First-principles data

A Si-on-In substitution (Si_{In}) (next to 4 As) in monoclinic Al1 As3 In4 N2 [Cm, no. 8] (1 in 12) was studied in GAM, where its mean density of states in a window of roughly ±0.4 eV centred on EF equals 0.109 states/eV per atom.
A Cd-on-Pd substitution (Cd_{Pd}) in tetragonal Ni2 Pd1 Sn1 [P4/mmm, no. 123] (1 in 8) was studied in r²SCAN (remark: doubtful: the average over energy may be far from the value at the Fermi level itself, and can even change the other way), where its mean density of states in a window of roughly ±0.4 eV centred on EF equals 0.478 states/eV per atom.
Within MS-B86bl, Fe4CoNi15 [P4/mmm] is found to have a mean density of states in a window of roughly ±0.4 eV centred on EF of 0.768 states/eV per atom, a spin polarisation in the vicinity of the Fermi level of -62.75 % and a largest local magnetic moment (spin contribution) of 3.065 μB.
Within r²SCAN, a Pb-on-Cr substitution (Pb_{Cr}) in A15 Cr₃Ge (1 in 24) is found to have a mean density of states in a window of roughly ±0.4 eV centred on EF of 0.800 states/eV per atom.
Within GGA-PBEsol, a neutral Ga vacancy in ScZn2Ga [P4/mmm] (32-atom cell) is found to have a mean density of states in a window of roughly ±0.4 eV centred on EF of 0.557 states/eV per atom.
A N-on-O substitution (N_{O}) in cubic Al1 O1 Sr3 [Pm3̄m, no. 221] (1 in 8) was studied in TASK, where its mean density of states in a window of roughly ±0.4 eV centred on EF equals 0.651 states/eV per atom.
A neutral Al-on-Y antisite defect (Al_{Y}) in trigonal Al3 Ir1 Pd2 Y3 [P31m, no. 157] (27-atom cell) was studied in HSE, where its mean density of states in a window of roughly ±0.4 eV centred on EF equals 0.512 states/eV per atom.
Within WC, Co2Ge [P4/nmm] is found to have a mean density of states in a window of roughly ±0.4 eV centred on EF of 1.115 states/eV per atom, a spin polarisation in the vicinity of the Fermi level of -60.66 % and a largest local magnetic moment (spin contribution) of 0.978 μB.